Simulation summary

TASK predicts that SrAu2ZnGa (I-4m2) has a density of states within about 0.2 eV of the Fermi energy of 0.391 states/eV per atom.
r2SCAN+D3(BJ) predicts that a neutral vacancy on the I sublattice in trigonal PbLa2I2 (P-3m1, no. 164) (35-atom cell) has an average outward relaxation of the first-neighbor shell around the defect of 0.139 Å and a maximum host-atom displacement of 0.140 Å.
HSE06 hybrid DFT gives trigonal Al2V3HfC2 (P3m1, no. 156) a density of states within about 0.4 eV of the Fermi energy of 0.376 states/eV per atom.
DFT (PBEsol) predicts that a (10-10) surface slab of ZnMo2 (about 12 Å thick ({211} on the underlying cubic axes), with W for the outermost Mo) has an electron work function of 4.2 eV.
DFT-LDA predicts that an As-for-O substitution in rhombohedral Zn2KBO3Br2 (R32, no. 155) (1 in 12) (remark: doubtful: it includes the strain energy of another functional's geometry) has an energy of substitution of 6.2 eV.
r2SCAN+D3(BJ) predicts that a Re-for-Ge substitution in tetragonal GeS2 (P4_2/nmc, no. 137) (1 in 8) has an energy of substitution of 1.3 eV.
rVV10 predicts that rhombohedral ordered InTe0.5S0.5 (R3m, no. 160) has a bulk elastic modulus of 27 GPa.
DFT (PBEsol) predicts that an orthorhombic Ni2CoB(110) slab (Cmcm, no. 63) (5.2 Å film) has an E_surf of 2.8 J m⁻².
DD-r2SCANH predicts that cubic ZnS has a calculated largest spacing between adjacent energy levels near the Fermi level of 3.853 eV and a calculated energy of the lowest unoccupied state relative to the highest occupied state of 3.853 eV. In the lab, it shows a band gap of 3.6 eV (sphalerite).
PET-OMAD-S (machine-learned potential) gives a neutral vacancy on the Si sublattice (9-fold site) in orthorhombic GaY3Si3 (Imm2, no. 44) (35-atom cell, from the pure elements) an E_form of 1.8 eV.
HSE06 hybrid DFT predicts that monoclinic KCl2 (C2/m, no. 12) has a calculated band gap of 4.4 eV.
DFT-LDA gives a tetragonal NiPt3Fe4(110) slab (P4/mmm, no. 123) (3.8 Å film) a density of states within about 0.2 eV of the Fermi energy of 1.023 states/eV per atom, a spin polarisation of the electronic states near the Fermi level of -56.92 % and a max. atomic spin moment ms of 3.110 μ_B.
HSE06 hybrid DFT gives an In-for-Cd substitution in orthorhombic Cd2GeAs4 (Pnma, no. 62) (1 in 8) a calculated largest spacing between adjacent energy levels near the Fermi level of 0.588 eV and a calculated energy of the lowest unoccupied state relative to the highest occupied state of 0.000 eV.
TM predicts that a neutral vacancy on the Hf sublattice (next to 5 Co, 7 Cr and 4 Hf) in orthorhombic CoCrHf (Amm2, no. 38) (36-atom cell) has a density of states within about 0.4 eV of the Fermi energy of 1.120 states/eV per atom.
r2SCAN meta-GGA predicts that tetragonal Co3Ru3WTi (P-4m2, no. 115) has a unit-cell edge length a of 3.706 Å and a c of 7.385 Å.
MGGAC gives a (001) surface slab of AlY (about 11 Å thick, with Si for the outermost Al) a density of states within about 0.2 eV of the Fermi energy of 0.750 states/eV per atom.
DFT-LDA predicts that a Bi-for-Se substitution (site 1 of 4) in monoclinic Sn2TiS2Se4 (Cm, no. 8) (1 in 12) (remark: doubtful: it includes the strain energy of another functional's geometry) has an energy of substitution of 0.4 eV.
HSE06 hybrid DFT gives ZrPdIn2 (P4/mmm) a calculated band gap of 0.0 eV.
WC gives a tetragonal ZnNiTi4(110) slab (P4/mmm, no. 123) (8.4 Å film) a calculated band gap of 0.0 eV.
r2SCAN meta-GGA gives a neutral vacancy on the S sublattice (next to 2 Nb and 1 Re) in orthorhombic ReNbS2Te2 (Imm2, no. 44) (36-atom cell, from the pure elements) an E_form of 3.6 eV.
DFT (PBEsol) predicts that a C-for-S substitution (3-fold site) in cubic Al5S8 (F-43m, no. 216) (1 in 32) has a density of states within about 0.4 eV of the Fermi energy of 0.002 states/eV per atom.
DFT (PBEsol) gives a tetragonal CoLaSb2(101) slab (P4/nmm, no. 129) (8.0 Å film) a density of states within about 0.2 eV of the Fermi energy of 0.595 states/eV per atom, a spin polarisation of the electronic states near the Fermi level of 0.24 % and a max. atomic spin moment ms of 0.726 μ_B.
r2SCAN meta-GGA gives a N-for-C substitution (next to 2 Ti and 4 Zr) in tetragonal Ti2ZrC3 (I4/mmm, no. 139) (1 in 15) a density of states within about 0.4 eV of the Fermi energy of 0.156 states/eV per atom.
HSE06 hybrid DFT predicts that orthorhombic Rh2Si (Pnma, no. 62) (remark: doubtful: it includes the strain energy of another functional's geometry) has a formation energy from the elements of -0.9 eV per atom.